First-principles data

Crystal & Symmetry & Method & Energy of formation [eV per atom] \\
\hline
triclinic MoCuSe$_{4}$ & #2 & BEEF-vdW & -0.16 \\
cubic AlWBa$_{2}$O$_{6}$ & #225 & LDA & -3.06 \\
hexagonal WMnP$_{2}$ & #194 & PET-OMat-S (machine-learned potential) & -0.49 \\
PbCd2SeTe2 & I4/mmm & GGA-PBEsol & -0.35 \\